crystal, symmetry, system, method, result, experimental value
Ti3WAl2, "P4/mmm, No. 123", -, PBEsol, N(E) within ~0.2 eV of EF 0.667 states/eV per atom, -
W2C, P-31m, -2% biaxial strain in the (11-20) plane, r2SCAN, N(E) within ~0.2 eV of EF 0.535 states/eV per atom; E_strain 19.99 meV atom⁻¹; mean in-plane normal stress in the tension-positive convention -13.07 GPa, -
Y2Pt4ZnGa3, "P-4m2, No. 115", -, r²SCAN+rVV10, N(E) within ~0.2 eV of EF 0.408 states/eV per atom, -
La3Cd4, "Immm, No. 71", in the La3Ga4 lattice, PBEsol, N(E) within ~0.2 eV of EF 1.374 states/eV per atom, -
Hf4TiMo, "Amm2, No. 38", -, optB88-vdW, N(E) within ~0.2 eV of EF 1.201 states/eV per atom, -
VWIn, "P3m1, No. 156", -, LDA, N(E) within ~0.2 eV of EF 0.320 states/eV per atom; average band velocity magnitude at EF 4.518 10⁵ m/s, -
LaPd3B, Pm-3m, -, LDA (VWN), N(E) within ~0.2 eV of EF 0.852 states/eV per atom, -
ZrAl5C4, "P3m1, No. 156", -, PBEsol, N(E) within ~0.2 eV of EF 0.317 states/eV per atom, -
Cd2WNbN4, "P-6m2, No. 187", at a pressure of 7.5 GPa, r2SCAN, N(E) within ~0.2 eV of EF 0.347 states/eV per atom, -
Mo5Ni4, "I4/mmm, No. 139", +2% uniaxial deformation along [110], PBEsol, N(E) within ~0.2 eV of EF 0.940 states/eV per atom; E_strain 2.701 meV atom⁻¹; axial stress under uniaxial loading (tensile positive) 3.123 GPa, -
UPSe, P4/nmm, +1.6% uniaxial strain along [001], rMS-RPBEl, N(E) within ~0.2 eV of EF 1.800 states/eV per atom; DOS spin polarization near EF 84.12 %; max. atomic spin moment ms 2.111 Bohr magnetons, "unstrained UPSe (ZrSiS type, P4/nmm): ordered moment 1.4 μB (for U)"
Fe3As, "Pm-3m, No. 221", -, revTPSS, N(E) within ~0.2 eV of EF 0.715 states/eV per atom; average band velocity magnitude at EF 3.733 10⁵ m/s; DOS spin polarization near EF -24.22 %; max. atomic spin moment ms 2.567 Bohr magnetons, -
MnHg3S2Te2, "R-3m, No. 166", -, PBEsol, N(E) within ~0.2 eV of EF 0.484 states/eV per atom; DOS spin polarization near EF 25.62 %; max. atomic spin moment ms 4.153 Bohr magnetons, -
Sr4Au3Sb, "I4/mmm, No. 139", "(001) biaxial strain, ε = +2%", mTASK, N(E) within ~0.2 eV of EF 0.427 states/eV per atom, -
Ni5Co2Sn, "I4/mmm, No. 139", at a pressure of 2.5 GPa, PBEsol, N(E) within ~0.2 eV of EF 1.006 states/eV per atom; DOS spin polarization near EF -50.45 %; max. atomic spin moment ms 1.698 Bohr magnetons, -
Sr2Pt6Si, "C2/m, No. 12", -, HSE06, N(E) within ~0.2 eV of EF 0.242 states/eV per atom, -